Calculated properties

Task: estimate the PBEsol+D3 result for the (010) surface of MgCd2ZnS4 (space group Cm, no. 8) (4.0 Å film) (remark: doubtful: it includes the strain energy of another functional's geometry).
Answer: surface energy per unit area 0.60 J m-2

Q: What does GGA-PBE give for a neutral C-on-N antisite in HfZrCN (space group R3m) (28-atom cell, from the pure elements)?
A: The formation enthalpy is 1.62 eV.

Q: What does SevenNet-l3i5+D3(BJ) (machine-learned potential) give for Hf2GeSiO8 (space group I-4, no. 82)?
A: The E_f is -2.94 eV per atom.

Q: What does GGA-PBE give for the (110) surface of Heusler TiRu2Al (4.3 Å film) (remark: doubtful: it includes the strain energy of another functional's geometry)?
A: The surface energy per unit area is 2.46 J m-2.

Q: What does GGA-PBEsol give for a neutral missing Cd atom in cadmium metatitanate (space group Imma, no. 74) (40-atom cell, from the pure elements)?
A: The formation enthalpy is 4.45 eV.

Task: estimate the GGA-PBEsol result for Y3InGa3AlN8 (space group C222).
Answer: electron effective mass 0.21 m0

Q: What does LDA give for a (11-20) thin film of Ni2AsI (about 8 Å thick (on the ordered crystal's own axes), with Br for the outermost I)?
A: The density of states within about 0.2 eV of the Fermi energy is 0.783 states/eV per atom.

Q: What does PBE+D3(BJ) give for a two-dimensional structure of PdTa2S3Se3 (space group Cm, no. 8) (2 layers) (remark: doubtful)?
A: The WF is 5.31 eV.

Q: What does LDA give for a two-dimensional structure of HfSnS4 (space group P2/m, no. 10) (2 layers)?
A: The E_vac − E_VBM is 6.73 eV.

Task: estimate the r2SCAN+rVV10 result for a Ta dopant on a Nb site in WC-type niobium(III) nitride (12.5% Ta).
Answer: density of states within about 0.4 eV of the Fermi energy 0.093 states/eV per atom

Q: What does PET-OMat-S (machine-learned potential) give for the (110) surface of zinc-blende AlP (space group F-43m) (11.7 Å film)?
A: The surface energy per unit area is 0.89 J m-2.

Q: What does LDA (VWN) give for a two-dimensional structure of tin(II) oxide (space group Pmn21, no. 31) (4 layers)?
A: The calculated minimum direct band gap is 2.026 eV.
In the lab, bulk SnO (P4/nmm) shows a smallest direct gap of 2.27 eV.